| formula | symmetry | system | measured | functional | result |
|---|---|---|---|---|---|
| calcium beryllium arsenide (CaBe2As2) | P-3m1 | temperature: 300 | - | Boltzmann equation in PET-MAD, on a structure that the potential relaxed and DFT didn't | mean lattice thermal conductivity at 300 K by the Boltzmann equation in a learned potential 23.77 W/(m K); lattice thermal conductivity in its best direction at 300 K by the Boltzmann equation in a learned potential 28.20 W/(m K); lattice thermal conductivity in its worst direction at 300 K by the Boltzmann equation in a learned potential 14.9 W/(m K); ratio of the best direction's lattice thermal conductivity to the worst's at 300 K by the Boltzmann equation in a learned potential 1.89; mean lattice thermal conductivity with one isotope of each element at 300 K by the Boltzmann equation in a learned potential 24.13 W/(m K); mean width of the phonons, as a share of their frequency, at 300 K by the Boltzmann equation in a learned potential 0.7 % |
| Be5As6 | I-4m2 | temperature: 300 | - | Boltzmann equation in PET-MAD, on a structure that the potential relaxed and DFT didn't | mean lattice thermal conductivity at 300 K by the Boltzmann equation in a learned potential 18.24 W/(m K); lattice thermal conductivity in its best direction at 300 K by the Boltzmann equation in a learned potential 23.69 W/(m K); lattice thermal conductivity in its worst direction at 300 K by the Boltzmann equation in a learned potential 7.35 W/(m K); ratio of the best direction's lattice thermal conductivity to the worst's at 300 K by the Boltzmann equation in a learned potential 3.22; mean lattice thermal conductivity with one isotope of each element at 300 K by the Boltzmann equation in a learned potential 18.24 W/(m K); mean width of the phonons, as a share of their frequency, at 300 K by the Boltzmann equation in a learned potential 1.2 % |
| lanthanum tungsten nitride | Pna2_1 | temperature: 300 | - | Boltzmann equation in PET-MAD, on a structure that the potential relaxed and DFT didn't | mean lattice thermal conductivity at 300 K by the Boltzmann equation in a learned potential 3.75 W/(m K); lattice thermal conductivity in its best direction at 300 K by the Boltzmann equation in a learned potential 4.56 W/(m K); lattice thermal conductivity in its worst direction at 300 K by the Boltzmann equation in a learned potential 2.60 W/(m K); ratio of the best direction's lattice thermal conductivity to the worst's at 300 K by the Boltzmann equation in a learned potential 1.76; mean lattice thermal conductivity with one isotope of each element at 300 K by the Boltzmann equation in a learned potential 3.76 W/(m K); mean width of the phonons, as a share of their frequency, at 300 K by the Boltzmann equation in a learned potential 2.6 % |
| potassium palladium telluride (K2Pd3Te4) | Fddd | temperature: 300 | - | Boltzmann equation in PET-MAD, on a structure that the potential relaxed and DFT didn't | mean lattice thermal conductivity at 300 K by the Boltzmann equation in a learned potential 0.32 W/(m K); lattice thermal conductivity in its best direction at 300 K by the Boltzmann equation in a learned potential 0.39 W/(m K); lattice thermal conductivity in its worst direction at 300 K by the Boltzmann equation in a learned potential 0.21 W/(m K); ratio of the best direction's lattice thermal conductivity to the worst's at 300 K by the Boltzmann equation in a learned potential 1.88; mean lattice thermal conductivity with one isotope of each element at 300 K by the Boltzmann equation in a learned potential 0.32 W/(m K); mean width of the phonons, as a share of their frequency, at 300 K by the Boltzmann equation in a learned potential 5.6 % |
| calcium magnesium tungsten oxide (Ca3Mg3W2O12) | Ia-3d | temperature: 300 | - | Boltzmann equation in PET-MAD, on a structure that the potential relaxed and DFT didn't | mean lattice thermal conductivity at 300 K by the Boltzmann equation in a learned potential 2.71 W/(m K); lattice thermal conductivity in its best direction at 300 K by the Boltzmann equation in a learned potential 2.71 W/(m K); lattice thermal conductivity in its worst direction at 300 K by the Boltzmann equation in a learned potential 2.71 W/(m K); ratio of the best direction's lattice thermal conductivity to the worst's at 300 K by the Boltzmann equation in a learned potential 1.00; mean lattice thermal conductivity with one isotope of each element at 300 K by the Boltzmann equation in a learned potential 2.72 W/(m K); mean width of the phonons, as a share of their frequency, at 300 K by the Boltzmann equation in a learned potential 3.4 % |
| hafnium(IV) oxide | Pnma | temperature: 300 | HfO2 (phase not stated): thermal conductivity 1.14 W/(m K) (298 to 698 K) | Boltzmann equation in PET-OMAD (on a structure that the potential relaxed and DFT didn't) | mean lattice thermal conductivity at 300 K by the Boltzmann equation in a learned potential 13.88 W/(m K) |
| ordered BaHf0.5Ti0.5O3 | Fm-3m | temperature: 300 | - | Boltzmann equation in PET-MAD, on a structure that the potential relaxed and DFT didn't | mean lattice thermal conductivity at 300 K by the Boltzmann equation in a learned potential 7.02 W/(m K); lattice thermal conductivity in its best direction at 300 K by the Boltzmann equation in a learned potential 7.02 W/(m K); lattice thermal conductivity in its worst direction at 300 K by the Boltzmann equation in a learned potential 7.02 W/(m K); ratio of the best direction's lattice thermal conductivity to the worst's at 300 K by the Boltzmann equation in a learned potential 1.00; mean lattice thermal conductivity with one isotope of each element at 300 K by the Boltzmann equation in a learned potential 7.04 W/(m K); mean width of the phonons, as a share of their frequency, at 300 K by the Boltzmann equation in a learned potential 2.7 % |
| potassium nickel(IV) periodate | P312 | temperature: 300 | - | Boltzmann equation in PET-MAD, on a structure that the potential relaxed and DFT didn't | mean lattice thermal conductivity at 300 K by the Boltzmann equation in a learned potential 7.89 W/(m K); lattice thermal conductivity in its best direction at 300 K by the Boltzmann equation in a learned potential 11.08 W/(m K); lattice thermal conductivity in its worst direction at 300 K by the Boltzmann equation in a learned potential 1.49 W/(m K); ratio of the best direction's lattice thermal conductivity to the worst's at 300 K by the Boltzmann equation in a learned potential 7.43; mean lattice thermal conductivity with one isotope of each element at 300 K by the Boltzmann equation in a learned potential 7.97 W/(m K); mean width of the phonons, as a share of their frequency, at 300 K by the Boltzmann equation in a learned potential 1.1 % |
| GaGeBO4 | Pnma | temperature: 300 | - | Boltzmann equation in PET-MAD, on a structure that the potential relaxed and DFT didn't | mean lattice thermal conductivity at 300 K by the Boltzmann equation in a learned potential 6.26 W/(m K); lattice thermal conductivity in its best direction at 300 K by the Boltzmann equation in a learned potential 8.76 W/(m K); lattice thermal conductivity in its worst direction at 300 K by the Boltzmann equation in a learned potential 4.63 W/(m K); ratio of the best direction's lattice thermal conductivity to the worst's at 300 K by the Boltzmann equation in a learned potential 1.89; mean lattice thermal conductivity with one isotope of each element at 300 K by the Boltzmann equation in a learned potential 6.36 W/(m K); mean width of the phonons, as a share of their frequency, at 300 K by the Boltzmann equation in a learned potential 1.7 % |
| Cs2AgAuO2 | Fmmm | temperature: 300 | - | Boltzmann equation in PET-MAD, on a structure that the potential relaxed and DFT didn't | mean lattice thermal conductivity at 300 K by the Boltzmann equation in a learned potential 1.12 W/(m K); lattice thermal conductivity in its best direction at 300 K by the Boltzmann equation in a learned potential 1.38 W/(m K); lattice thermal conductivity in its worst direction at 300 K by the Boltzmann equation in a learned potential 0.98 W/(m K); ratio of the best direction's lattice thermal conductivity to the worst's at 300 K by the Boltzmann equation in a learned potential 1.40; mean lattice thermal conductivity with one isotope of each element at 300 K by the Boltzmann equation in a learned potential 1.13 W/(m K); mean width of the phonons, as a share of their frequency, at 300 K by the Boltzmann equation in a learned potential 3.2 % |
| gallium aluminum nitride (GaAl2N3) | P3m1 | temperature: 300 | - | Boltzmann equation in PET-MAD (on a structure that the potential relaxed and DFT didn't) | mean lattice thermal conductivity at 300 K by the Boltzmann equation in a learned potential 117.8 W/(m K); lattice thermal conductivity in its best direction at 300 K by the Boltzmann equation in a learned potential 145.4 W/(m K); lattice thermal conductivity in its worst direction at 300 K by the Boltzmann equation in a learned potential 62.6 W/(m K); ratio of the best direction's lattice thermal conductivity to the worst's at 300 K by the Boltzmann equation in a learned potential 2.32; mean lattice thermal conductivity with one isotope of each element at 300 K by the Boltzmann equation in a learned potential 123.7 W/(m K); mean width of the phonons, as a share of their frequency, at 300 K by the Boltzmann equation in a learned potential 0.3 % |
| barium dibromide | P4/n | temperature: 300 | - | Boltzmann equation in PET-MAD, on a structure that the potential relaxed and DFT didn't | mean lattice thermal conductivity at 300 K by the Boltzmann equation in a learned potential 0.51 W/(m K); lattice thermal conductivity in its best direction at 300 K by the Boltzmann equation in a learned potential 0.54 W/(m K); lattice thermal conductivity in its worst direction at 300 K by the Boltzmann equation in a learned potential 0.44 W/(m K); ratio of the best direction's lattice thermal conductivity to the worst's at 300 K by the Boltzmann equation in a learned potential 1.23; mean lattice thermal conductivity with one isotope of each element at 300 K by the Boltzmann equation in a learned potential 0.51 W/(m K); mean width of the phonons, as a share of their frequency, at 300 K by the Boltzmann equation in a learned potential 4.6 % |
| ScGaSeS2 | Pmn21 | temperature: 300 | - | Boltzmann equation in PET-OMAD (on a structure that the potential relaxed and DFT didn't) | mean lattice thermal conductivity at 300 K by the Boltzmann equation in a learned potential 5.50 W/(m K); lattice thermal conductivity in its best direction at 300 K by the Boltzmann equation in a learned potential 8.90 W/(m K); lattice thermal conductivity in its worst direction at 300 K by the Boltzmann equation in a learned potential 2.40 W/(m K); ratio of the best direction's lattice thermal conductivity to the worst's at 300 K by the Boltzmann equation in a learned potential 3.65; mean lattice thermal conductivity with one isotope of each element at 300 K by the Boltzmann equation in a learned potential 5.60 W/(m K); mean width of the phonons, as a share of their frequency, at 300 K by the Boltzmann equation in a learned potential 1.3 % |
| rubidium strontium bismuth oxide (RbSrBiO3) | P6_3 | temperature: 300 | - | Boltzmann equation in PET-MAD, on a structure that the potential relaxed and DFT didn't | mean lattice thermal conductivity at 300 K by the Boltzmann equation in a learned potential 1.31 W/(m K); lattice thermal conductivity in its best direction at 300 K by the Boltzmann equation in a learned potential 1.56 W/(m K); lattice thermal conductivity in its worst direction at 300 K by the Boltzmann equation in a learned potential 1.18 W/(m K); ratio of the best direction's lattice thermal conductivity to the worst's at 300 K by the Boltzmann equation in a learned potential 1.33; mean lattice thermal conductivity with one isotope of each element at 300 K by the Boltzmann equation in a learned potential 1.31 W/(m K); mean width of the phonons, as a share of their frequency, at 300 K by the Boltzmann equation in a learned potential 5.5 % |
| ordered K0.5Na0.5BeP | P-3m1 | temperature: 300 | - | Boltzmann equation in PET-MAD, on a structure that the potential relaxed and DFT didn't | mean lattice thermal conductivity at 300 K by the Boltzmann equation in a learned potential 14.47 W/(m K); lattice thermal conductivity in its best direction at 300 K by the Boltzmann equation in a learned potential 19.77 W/(m K); lattice thermal conductivity in its worst direction at 300 K by the Boltzmann equation in a learned potential 3.89 W/(m K); ratio of the best direction's lattice thermal conductivity to the worst's at 300 K by the Boltzmann equation in a learned potential 5.08; mean lattice thermal conductivity with one isotope of each element at 300 K by the Boltzmann equation in a learned potential 14.60 W/(m K); mean width of the phonons, as a share of their frequency, at 300 K by the Boltzmann equation in a learned potential 0.8 % |
| zinc tungsten nitride (Zn3WN4) | P-43m | temperature: 300 | - | Boltzmann equation in PET-MAD, on a structure that the potential relaxed and DFT didn't | mean lattice thermal conductivity at 300 K by the Boltzmann equation in a learned potential 52.22 W/(m K); lattice thermal conductivity in its best direction at 300 K by the Boltzmann equation in a learned potential 52.22 W/(m K); lattice thermal conductivity in its worst direction at 300 K by the Boltzmann equation in a learned potential 52.22 W/(m K); ratio of the best direction's lattice thermal conductivity to the worst's at 300 K by the Boltzmann equation in a learned potential 1.00; mean lattice thermal conductivity with one isotope of each element at 300 K by the Boltzmann equation in a learned potential 61.61 W/(m K); mean width of the phonons, as a share of their frequency, at 300 K by the Boltzmann equation in a learned potential 0.4 % |